Calculated properties

solid Ga2(C5H10N)2(Me)4 (C5H10N has SMILES [NH-]C1CCCC1), molecular crystal, space group P21, hypothetical packing copied from the Al analogue by PBE0-D4//rev-vdW-DF2 (remark: the same calculation in rev-vdW-DF2 missed its lab check on differences between like compounds; melting and decomposition are ignored; this method overstates metal-organics' vapor pressures, on average over tenfold) -> log₁₀(P_sat/Pa) at 25 °C -1.3, log₁₀(P_sat/Pa) at 75 °C 1.5, log₁₀(P_sat/Pa) at 125 °C 3.5, log₁₀(P_sat/Pa) at 175 °C 5.1, temperature for a sublimation pressure of 1 Torr 362 K
solid Os2(C5Me5)2H4, molecular crystal, sp. gr. P2/c, Z(primitive) = 2 by r2SCAN-D4//rev-vdW-DF2 (remark: the same calculation in rev-vdW-DF2 missed its lab check on differences between like compounds; melting and decomposition are ignored; this method overstates metal-organics' vapor pressures, on average over tenfold; a very soft mode may overstate the entropy and pressure) -> log₁₀(P_sat/Pa) at 25 °C -3.4, log₁₀(P_sat/Pa) at 125 °C 2.0, log₁₀(P_sat/Pa) at 175 °C 3.7, log₁₀(P_sat/Pa) at 225 °C 5.1, temperature for a sublimation pressure of 1 Torr 402 K